- Sc2SiO5 (scandium oxyorthosilicate) [No. 15]: a fit to the RPA's screening (on r²SCAN's bands) range-separation parameter 1.39 Å⁻¹
- Ge5Te4S [Imm2]: HSE06 with spin-orbit coupling where it matters, at 300 K hole density-of-states effective mass (HSE06) 0.28 m_e